First-principles data

Ga<sub>2</sub>TeSe in R3m, No. 160 was studied in PBE+D3(BJ), where its shear modulus (Hill average) equals 17.67 GPa, its Young's modulus (Hill average) equals 44.18 GPa, its elastic constant C11 equals 79.62 GPa, its elastic constant C12 equals 20.09 GPa and its elastic constant C13 equals 12.79 GPa. Within MACE-MPA-0 (machine-learned potential), tetragonal zirconium oxide (under biaxial strain of +1% in the (001) plane) is found to have an energy relative to the unstrained cell of 3.627 meV/atom and a mean in-plane stress, positive in tension of 4.880 GPa.